First-principles data

CrWCl₆ (P312) was studied in r2SCAN, where its anisotropy field in r2SCAN equals 18.7 T, its magnetic hardness κ in r2SCAN equals 5.20, its bound on the energy product in r2SCAN equals 24 kJ/m³ and its magnetisation μ0M in r2SCAN equals 0.34 T. TaMnNi₂ (I4̄m2) was studied in r2SCAN, where its anisotropy field in r2SCAN equals 14.9 T, its magnetic hardness κ in r2SCAN equals 3.13, its bound on the energy product in r2SCAN equals 115 kJ/m³ and its magnetisation μ0M in r2SCAN equals 0.76 T. Within r2SCAN, ScMnBi₂ (Pnnm) is found to have an anisotropy field in r2SCAN of 2.9 T, a magnetic hardness κ in r2SCAN of 1.81, a bound on the energy product in r2SCAN of 40 kJ/m³ and a magnetisation μ0M in r2SCAN of 0.45 T. HfMnSb₂ (P3̄m1) was studied in r2SCAN, where its anisotropy field in r2SCAN equals -16.2 T, its magnetic hardness κ in r2SCAN equals 0.00, its bound on the energy product in r2SCAN equals 0 kJ/m³ and its magnetisation μ0M in r2SCAN equals 0.53 T. WMn4Ni (P4/mmm) was studied in r2SCAN, where its anisotropy field in r2SCAN equals -59.1 T, its magnetic hardness κ in r2SCAN equals 0.00, its bound on the energy product in r2SCAN equals 0 kJ/m³ and its magnetisation μ0M in r2SCAN equals 0.39 T.